Calculated properties

CsICl (I4/mmm), element: Cs by r2SCAN+rVV10, harmonic → lowest zone-center optical phonon frequency (dispersion-corrected r2SCAN, negative if imaginary) 21 cm⁻¹, highest q = 0 phonon frequency from the analytic part of the r2SCAN dynamical matrix 193 cm⁻¹, lowest r2SCAN phonon frequency at zone-boundary points q = G/2 (negative if imaginary) 10 cm⁻¹, largest imaginary phonon frequency (r2SCAN, given as negative, 0 if none) 0 cm⁻¹, phonon cutoff frequency from r2SCAN 203 cm⁻¹, r²SCAN mean phonon frequency 83 cm⁻¹
PbPO₃F (Cc) by r²SCAN → ΔEf -2.30 eV/atom
Pd₃H₄ (palladium hydride) (Pm-3m) by r²SCAN → density ρ 8.77 g/cm^3, formation energy ΔEcp relative to the most competing phases 62 meV per atom, energy of cohesion 3.12 eV/atom, electronic DOS g(EF) 0.12 per eV per atom
La₄O₄Se₃ (Amm2) by r²SCAN → highest piezoelectric coupling k² for thickness-longitudinal vibration 5.3 %, largest e33 over all crystal orientations 1.22 C/m2, largest transverse piezoelectric stress coefficient e31,f of a film clamped in plane 2.77 C/m2, piezoelectric d coefficient for hydrostatic loading 1.1 pC/N, lowest principal piezoelectric d coefficient (E ∥ polar axis) -0.7 pC/N, maximum thickness-shear mode (TSM) coupling k² 42.7 %